{"compound": "rock-salt calcium telluride", "system": "p-type transport", "method": "HSE06 with spin–orbit coupling", "thermoelectric power at 600 K and a carrier density of 1e+18 cm⁻³ [uV/K]": 534, "thermoelectric power at 600 K and a carrier density of 1e+19 cm⁻³ [uV/K]": 337, "thermoelectric power at 600 K and a carrier density of 1e+20 cm⁻³ [uV/K]": 156, "thermoelectric power at 600 K and a carrier density of 1e+21 cm⁻³ [uV/K]": 46}
{"compound": "rhombohedral Na8SnSi6O18", "space_group": "No. 166", "system": "n-type carriers", "method": "HSE06 with spin–orbit coupling", "thermoelectric power at 600 K and a carrier density of 1e+18 cm⁻³ [uV/K]": -490, "thermoelectric power at 600 K and a carrier density of 1e+19 cm⁻³ [uV/K]": -295, "thermoelectric power at 600 K and a carrier density of 1e+20 cm⁻³ [uV/K]": -122}